compound, space group, theory, heat of formation [eV/atom]
orthorhombic Ta₂VC₃, Immm, SevenNet-0 (machine-learned potential), -0.55
orthorhombic MgPbZr₂S₆, Pmm2, r²SCAN, -1.37
tetragonal CsRb₂MnF₅, P4/mbm, PBE+U, -2.86
YLuO3, R-3c, GGA-PBE, -3.46